Computed values

Within PBEsol, TiO$_2$:Y (rutile, 2 Y_Ti + 1 V_O in 8 f.u.) (lowest arrangement found, (110) film clamped to the lattice of RuO2, space group Cm, the ideal rutile cell's axes a ≤ b, single domain at 0 K and fixed strain) (remark: the same calculation in r2SCAN+rVV10 missed its lab check; the rutile cell is partly reconstructed; for one orientation of the dopants; the cell is polar, so this may be a frozen ferroelectric's response; undoped rutile TiO2 comes out much too soft) is found to have a mean static permittivity of 32.5, a static permittivity normal to the film of 12.8, a static permittivity along a of 22.1, a static permittivity along b of 29.4 and a static permittivity along c of 45.9. Within HSE06, Cu on Ga's site in β-Ga2O3 in C2/m (in its lowest form at each charge) (remark: not checked against measurements) is found to have a relaxation volume (charge -1, Fermi level at the valence band top) of 3.1 Å³ and a relaxation volume (charge -1, Fermi level at the conduction band bottom) of -4.3 Å³.